- trigonal Cd3S2Se (P31m): r²SCAN lowest optical phonon at the zone centre (negative if imaginary) 39.11 cm⁻¹, mean lattice thermal conductivity at 300 K 8.173 W/(m K), lattice thermal conductivity across the c axis at 300 K 7.936 W/(m K), lattice thermal conductivity along the c axis at 300 K 8.646 W/(m K), mean lattice thermal conductivity at 300 K with a single isotope of each element 8.382 W/(m K)
- tetragonal SnPtRh2 (P4/mmm): PET-OMat-S (machine-learned potential) lowest optical phonon at the zone centre (negative if imaginary) 108.3 cm⁻¹
- Mg2SSe (R-3m), +1% biaxial strain in the (0001) plane, other dimensions held: PBEsol lowest optical phonon at the zone centre (negative if imaginary) 129.5 cm⁻¹
- orthorhombic magnesium titanium trioxide (Cmcm): r2SCAN+D3(BJ) lowest optical phonon at the zone centre (negative if imaginary) -68.21 cm⁻¹, mean electronic relative permittivity 5.187, long-wavelength refractive index (mean over directions) 2.277; vs expt.: MgTiO3 (geikielite (hexagonal), R-3): refractive index 2.19 (mean index)
- hexagonal PdYP (P6_3/mmc), cell parameters taken from LaPdP: PBEsol lowest optical phonon at the zone centre (negative if imaginary) 68.90 cm⁻¹
- tetragonal Zn4MgSe5 (I-4m2), (001) biaxial strain, ε = -4.5%: PBEsol lowest optical phonon at the zone centre (negative if imaginary) 40.70 cm⁻¹, mean electronic relative permittivity 6.845, long-wavelength refractive index (mean over directions) 2.616, birefringence (extraordinary less ordinary index) 0.031
- trigonal PtNaO6I (P312): r²SCAN lowest optical phonon at the zone centre (negative if imaginary) 167.1 cm⁻¹, mean electronic relative permittivity 4.221, long-wavelength refractive index (mean over directions) 2.054, birefringence (extraordinary less ordinary index) -0.608
- rhombohedral AuRbF6 (R-3m), cell parameters taken from CsAuF6: CAM-B3LYP lowest optical phonon at the zone centre (negative if imaginary) 16.28 cm⁻¹
- trigonal Ga2B4As3Sb3 (P3m1), (0001) biaxial strain, ε = -1%: PET-OMat-S (machine-learned potential) lowest optical phonon at the zone centre (negative if imaginary) 43.40 cm⁻¹
- tetragonal Cu2Ti3 (I4/mmm), cell parameters taken from Zr3Cu2: HSE06 lowest optical phonon at the zone centre (negative if imaginary) 96.32 cm⁻¹
- L12 Co3Ta (Pm-3m), (111) biaxial strain, ε = +0.8%: PBEsol lowest optical phonon at the zone centre (negative if imaginary) 168.5 cm⁻¹
- Nb2MoCo (P4/mmm), +3.6% uniaxial strain along [001], other dimensions held: PBEsol lowest optical phonon at the zone centre (negative if imaginary) 108.4 cm⁻¹
- trigonal Sb4Se4BrCl3 (P3m1): rVV10 lowest optical phonon at the zone centre (negative if imaginary) 53.83 cm⁻¹
- cubic SnNiIn (F-43m): PET-OMat-S (machine-learned potential) lowest optical phonon at the zone centre (negative if imaginary) 133.2 cm⁻¹
- SrPt2Au3 (P6/mmm): PBEsol lowest optical phonon at the zone centre (negative if imaginary) 48.39 cm⁻¹
- CaLaAsSe (R3m): PBEsol lowest optical phonon at the zone centre (negative if imaginary) 108.1 cm⁻¹
- tetragonal HgIn2LaSi (I4mm): r²SCAN lowest optical phonon at the zone centre (negative if imaginary) 37.93 cm⁻¹
- tetragonal Hg2Cd3Se5 (I-4m2): PBEsol lowest optical phonon at the zone centre (negative if imaginary) 20.95 cm⁻¹
- monoclinic AlGa2B2N5 (Cm): r²SCAN lowest optical phonon at the zone centre (negative if imaginary) 163.8 cm⁻¹
- V2B3 (Cmcm), -1% biaxial strain in the (001) plane: r²SCAN lowest optical phonon at the zone centre (negative if imaginary) 199.2 cm⁻¹
- rhombohedral AlScN2 (R3m), at 6 GPa: PBEsol lowest optical phonon at the zone centre (negative if imaginary) 154.8 cm⁻¹, mean lattice thermal conductivity at 300 K 81.39 W/(m K), lattice thermal conductivity across the c axis at 300 K 97.30 W/(m K), lattice thermal conductivity along the c axis at 300 K 49.57 W/(m K), mean lattice thermal conductivity at 300 K with a single isotope of each element 81.45 W/(m K)
- rhombohedral ZnNiPdSr (R3m): MACE-MPA-0 (machine-learned potential) lowest optical phonon at the zone centre (negative if imaginary) 54.83 cm⁻¹
- orthorhombic carbon monoxide (Pnma): PBEsol+D3(BJ) (remark: doubtful: it relaxed to a cell whose proportions differ from the given one's by over 8%) lowest optical phonon at the zone centre (negative if imaginary) 22.54 cm⁻¹
- hexagonal AlNaPH (P6_3mc): PBEsol lowest optical phonon at the zone centre (negative if imaginary) 80.34 cm⁻¹, mean electronic relative permittivity 5.979, long-wavelength refractive index (mean over directions) 2.445, birefringence (extraordinary less ordinary index) -0.393